Computed values

Formula, System, Functional, Result
"reactant-side complex (gas-phase ligand exchange, TaH3(CH3O)2 + BH3 → TaH4(CH3O) + BH2OCH3)", spin-zero state, ωB97X-D3(BJ), d(Ta–O) for the bond broken by the reaction 1.86 Å; Ta-O Mayer bond order (bond broken by the reaction) 1.17; d(B–H) for the bond broken by the reaction 1.26 Å; B-H Mayer bond order (bond broken by the reaction) 0.64; Ta-H bond distance (bond that forms during the reaction) 2.03 Å; bond order (Mayer) of the Ta–H bond formed on going from reactants to products 0.30
the intermediate in the aqueous cleavage of the Ta-O bond of TaO(OH)2-OTaO(OH)2 (a cluster model of Ta2O5) by F⁻, "no further explicit waters, etchant at 1 mol/L, a path on which the metal first binds the new group; at this point: with the bond whole and a new group other than water on the metal", B3LYP-D4/C-PCM, d(Ta–O) for the bond to the leaving group 2.028 Å; interatomic distance between Ta and F in the new bond 1.981 Å; angle between the newly bound group and the leaving group at the reaction center 83 °
gas-phase ligand-exchange reaction Ta(CH3O)5 + SiH2Cl2 → Ta(CH3O)4Cl + SiH2ClOCH3, -, ωB97X-D3(BJ), "distance between the Ta and O atoms of the reacting bond in the first reactant 1.92 Å; Mayer's bond order for the reacting tantalum-oxygen bond in the first-listed reactant 1.05; atomic charge of Ta in the first reactant from Hirshfeld population analysis 0.87 e; Si–Cl bond length (reacting bond, second reactant) 2.04 Å; Mayer bond order (MBO) of the reactive Si–Cl bond in the second reactant 1.18; Hirshfeld charge of the silicon atom in the second reactant 0.35 e"
gas-phase protolysis Ta((CH3)3CN)(N(CH3)2)3 + CH3CH(CH3)OH → Ta(CH3CH(CH3)O)((CH3)3CN)(N(CH3)2)2 + HN(CH3)2, -, ωB97X-D3(BJ), "Ta-O distance (new bond, first product) 1.92 Å; Mayer bond order of the first product's new tantalum–oxygen bond 1.03; q_Hirshfeld(Ta) in product 1 0.69 e; new H–N bond length in the second product 1.01 Å; Mayer's bond order for the new hydrogen-nitrogen bond in the second-listed product 0.98"
"TaH2(CH3O)3 + H2 → TaH3(CH3O)2 + CH3OH TS (protolysis, gas phase)", singlet-state reaction, ωB97X-D3(BJ), breaking Ta–O bond length 2.14 Å; order of the breaking tantalum-oxygen bond from Mayer analysis 0.52; d(H–H) of the breaking bond 1.02 Å; Mayer bond order of the breaking H-H bond 0.41; Ta-H distance (forming bond) 1.96 Å; MBO(Ta···H) for the bond being formed 0.53